{"compound": "amorphous InGaZnO4 of low density (5.53 g/cm³)", "system": "O atom (bonded to 2 In, 1 Ga and 1 Zn; 3.07 Å from the defect) at interstitial H (charge -1; as a hydroxyl; nearest metals Zn at 2.4 Å, In at 2.5 Å, In at 2.5 Å, In at 2.6 Å and Ga at 2.9 Å)", "method": "DFT (r2SCAN)", "remark": "such values missed their lab check; a learned potential made the glass; it may ionize in a larger cell; metals trap two of the electrons, and in HSE06 such forms are almost never as stable as charge +1", "electric quadrupole coupling constant C_Q of the O-17 nucleus [MHz]": -3.68, "electric-field-gradient (EFG) asymmetry η": 0.50}